Calculations on the reaction MoO2Cl2 → MoO2Cl* + Cl* at a full inhibitor layer of hexamethyldisilazane (bound by SiMe3(NHSiMe3) → Si2C6H18N* + ½ H2; 1.7 per nm²), less one molecule per cell, on clean (100) surface of TiN (simulation cell cross-section 1.78 nm²) with r2SCAN+rVV10 (remark: its electronic state is in doubt) yield a Bader charge of the reacting Ti atom at the transition state of 1.89 e, a Bader charge of the reacting Mo atom at the transition state of 1.71 e and a Bader charge of the reacting Cl atom at the transition state of -0.74 e.
With r2SCAN+rVV10, we obtain for the reaction EtOH → OEt* + H* (by O-H scission; EtOH = ethanol) on bare C54-TiSi2(001) (1.57 nm² cell) (remark: the slab has a lower form) a Bader charge of the reacting Ti atom at the transition state of 1.43 e, a Bader charge of the reacting Si atom at the transition state of -0.47 e, a Bader charge of the reacting O atom at the transition state of -1.14 e and a Bader charge of the reacting H atom at the transition state of 0.12 e.
With r2SCAN+rVV10, we obtain for the etch step CH3F(g) → CH3 (on 1 O) + F (on 1 Ti) (CH3F breaking its C-F bond) on pristine rutile TiO₂(110) (1.15 nm^2 surface supercell) (remark: sensitive to the slab's thickness) a Bader charge of the reacting Ti atom at the transition state of 2.39 e, a Bader charge of the reacting O atom at the transition state of -1.06 e, a Bader charge of the reacting C atom at the transition state of 0.18 e and a Bader charge of the reacting F atom at the transition state of -0.64 e.